Calculated properties

compound	symmetry	functional	result
MgRh₂Tl	Fm-3m	DFT-r2SCAN	magnetic moment per atom 0.00 μ_B/atom
double perovskite Sr2AlTaO6	Fm-3m	GW (G0W0 from r2SCAN)	calculated energy band gap 5.98 eV
BeHCO	P-3m1	optB86b-vdW	formation enthalpy -1.41 eV per atom
MgAuScS₃	P3m1	DFT-r2SCAN	calculated energy band gap 1.76 eV